## 4H-silicon carbide [P63mc], complex formed by N substituting for C and a vacant C site (N_C–Va_C), 4H polytype, charge -1, on the C site with 4 Si at 1.89 Å and the C site with 4 Si at 1.88 to 1.90 Å
r2SCAN meta-GGA results
remark: such values missed their lab check
C 1s XPS binding energy shift from the pristine host (initial-state approximation, one atom 4.7 Å away from the defect center): -0.13 eV